Simulation summary

[r2SCAN meta-GGA] hexagonal ScMoReC3 (P6_3mc, hexagonal): V/N = 10.6 Å3/atom